compound & space group & case & method & surface formation energy [J m⁻²] \\
\hline
Mg2O8V3 & C2/m & (100)-oriented surface, Mg-terminated, with 2 O beneath & r²SCAN+U & 1.01 \\
NaTbP2S6 & P-1 & (-112) surface, ending in half a plane of S over half a plane of S and S & r2SCAN meta-GGA & 0.28 \\
lanthanum disilicate (La2Si2O7) & C2/m & (010)-oriented surface, La-terminated, with 2 O beneath & r2SCAN meta-GGA & 1.05 \\
NbPSi & P4/nmm & (100)-oriented surface, NbPSi-terminated, with NbPSi beneath & r2SCAN meta-GGA & 2.04 \\
TiGeSi & Cmcm & (110) surface, ending in Ti over Si & r2SCAN meta-GGA & 1.71 \\
CuHf4Si4 & C2/m & (001)-oriented surface, HfSi-terminated, with HfSi and Cu beneath & r2SCAN meta-GGA & 2.00 \\
Li3Au & Fm-3m & (111) surface, ending in half a plane of Li over Li and Au & r2SCAN meta-GGA & 0.64 \\
InNb6Sb & Pm-3 & (211)-oriented surface, terminated by 2 Nb, with Nb2InSb beneath & r2SCAN meta-GGA & 1.95 \\